Formula	Case	Functional	Remark	Smallest-magnitude principal value of the ²⁹Si hyperfine tensor [MHz]	Median-magnitude eigenvalue of A(²⁹Si) [MHz]	²⁹Si principal hyperfine coupling constant of largest magnitude [MHz]
diamond cubic silicon	S–Cl defect pair (S_Si–Cl_i), charge 0, spin 1/2, about Cs symmetry, nucleus: Si with 4 Si at 2.35 to 2.36 Å, 3.4 Å from the atom with the most spin	DFT-HSE06	the isotropic part lacks core polarization	-30.1	-33.3	-35.8